First-principles data

* HfZr2VN4 (Pmm2), spins alternating (100) planes: GGA-PBE unit-cell edge length a 3.182 angstrom, lattice parameter b 4.523 angstrom, unit-cell parameter c 6.325 angstrom, density 8.535 g/cc, mean nearest-neighbour distance 2.213 angstrom